crystal	space group	case	functional	remark	result	experimental value
K₂UO₄	#139	neptunium incorporated on the uranium sublattice, 1/5 substitution	r²SCAN	doubtful	theoretical max. energy gap near E_F 1.758 eV	-
MgTl₂SnTe₄	#121	lead incorporated on the tin sublattice, 1/4 substitution	DD-r2SCANH	-	theoretical max. energy gap near E_F 0.894 eV; theoretical energy separation between the highest filled and lowest empty states 0.894 eV	-
In₅GaSe₃S₃	#156	tellurium incorporated on the selenium sublattice (site 3 of 3), x_Te = 8.33%	HSE06+D3	-	theoretical max. energy gap near E_F 1.425 eV; theoretical energy separation between the highest filled and lowest empty states 1.425 eV	-
ordered Cd₀.₅Zn₀.₅S₀.₇₅Se₀.₂₅	#38	-	BEEF-vdW	-	theoretical max. energy gap near E_F 1.135 eV; theoretical energy separation between the highest filled and lowest empty states 1.135 eV	-
NaHgSe	C2/m	neutral Xe interstitial, 24-atom cell	DD-r2SCANH	doubtful: the cell, or its vacuum, may be too small for this result	theoretical max. energy gap near E_F 2.050 eV; theoretical energy separation between the highest filled and lowest empty states 2.050 eV	-
grossite CaAl₄O₇	-	hafnium incorporated on the calcium sublattice, 1/4 substitution	HSE	doubtful: the moment doesn't fit the electron count, so bands are partly filled on this k-mesh	theoretical max. energy gap near E_F 4.714 eV; theoretical energy separation between the highest filled and lowest empty states 0.000 eV; total magnetization of the cell 0.750 μ_B; maximum spin magnetic moment on a single atom 0.651 μ_B	-
ZrSiO₄	#141	nickel incorporated on the zirconium sublattice, 1/6 substitution	BEEF-vdW	-	theoretical max. energy gap near E_F 2.775 eV; theoretical energy separation between the highest filled and lowest empty states 0.000 eV	undoped ZrSiO4 (body-centred tetragonal, I41/amd): band gap = 6.5 eV (approximate experimental value)
CsScMo₂O₈	#164	vanadium incorporated on the molybdenum sublattice, 1/6 substitution	HSE	doubtful: the cell's symmetry or starting geometry may have kept it from a lower structure	theoretical max. energy gap near E_F 3.662 eV; theoretical energy separation between the highest filled and lowest empty states 1.341 eV	-
K₂VCl₃F	#71	bromine incorporated on the chlorine sublattice (next to 1 V), 1/15 substitution	r2SCAN+D3(BJ)-ATM	not the ground state	theoretical max. energy gap near E_F 1.289 eV; theoretical energy separation between the highest filled and lowest empty states 1.289 eV	-
CaInVF₆	#149	neutral oxygen interstitial defect, cell size N_atoms = 27	r2SCANh	doubtful: the run may have ended in a false, metastable or unconverged electronic or spin state	theoretical max. energy gap near E_F 1.301 eV; theoretical energy separation between the highest filled and lowest empty states 0.000 eV; maximum spin magnetic moment on a single atom 1.290 μ_B	-
Ga4P2AsSb	Pm	neutral Ga vacancy (next to 3 P and 1 Sb), 32-atom cell	HSE	-	theoretical max. energy gap near E_F 0.473 eV; theoretical energy separation between the highest filled and lowest empty states 0.000 eV	-
SnAs	-	sheet	HISS	-	theoretical max. energy gap near E_F 2.038 eV; theoretical energy separation between the highest filled and lowest empty states 2.038 eV	-